- Pb3CdSnS5 in R3m, -1% uniaxial strain along [0001]: HSE06 hybrid DFT calculated bandgap 0.74 eV
- InAlPAs in R3m, +3% biaxial strain in the (0001) plane, other dimensions held: PBEsol+D3(BJ) ΔE vs. the undeformed cell 22.30 meV per atom, direction-averaged in-plane stress σip (positive for tension) 4.765 GPa
- Ga₄CdZnO₈ in C2/m, monoclinic, sheared by +2.4% between the [001] and [010] axes: HSE06 hybrid DFT calculated smallest direct gap 2.701 eV
- ZnMgSi in F-43m, cubic, in the MgZnGa lattice: GAM density of states within about 0.2 eV of the Fermi energy 0.237 states/eV per atom, avg. Fermi velocity vF 7.796 10⁵ m/s, polarization-averaged intraband plasma energy 4.222 eV, directionally averaged resistivity–mean free path product 22.17 10⁻¹⁶ Ω m²
- RhLa₂CaBa in P4/mmm, tetragonal: DFT (PBEsol) bulk modulus B0 33 GPa
- ScZr2Al in P4/mmm: BEEF-vdW ΔHf -0.20 eV per atom
- Ga₆Se₅S in P3m1, trigonal, uniaxially strained by +1.6% along [1-100]: r2SCAN+D3(BJ) average transverse strain -0.384 %
- BaCaGa in P4/nmm: r2SCAN meta-GGA density of states within about 0.2 eV of the Fermi energy 0.635 states/eV per atom, polarization-averaged intraband plasma energy 3.353 eV, ab-plane unscreened plasma frequency 3.974 eV, ωp ∥ c 1.463 eV, directionally averaged resistivity–mean free path product 22.58 10⁻¹⁶ Ω m², ρλ figure of merit for basal-plane transport 16.91 10⁻¹⁶ Ω m²
- ZnCo₄Nb₃ in R-3m, rhombohedral: DFT (PBEsol) lowest zone-centre optic mode frequency (negative when imaginary) 72.06 cm^-1
- Sn₂Zn₂P₃Sb in C2, monoclinic: SevenNet-0 (machine-learned potential) V/N 25.2 Å³/atom
- PbHgCl₆ in R-3, rhombohedral: AK13 electron effective mass m* 0.75 m0
- Co₂Pd₃Mg in P-3m1, trigonal: PET-OMat-S (machine-learned potential) (remark: doubtful: the cell is unstable against strain in DFT) elastic stiffness coefficient c11 201.1 GPa, elastic stiffness coefficient c12 119.0 GPa, elastic stiffness coefficient c13 72.65 GPa, elastic stiffness coefficient c33 238.6 GPa, elastic stiffness coefficient c44 11.06 GPa